Computed values

At the r2SCAN+U level, Ni2Fe3Sn(PO4)6 [R3] shows a net magnetic moment of 0.5 μB per atom.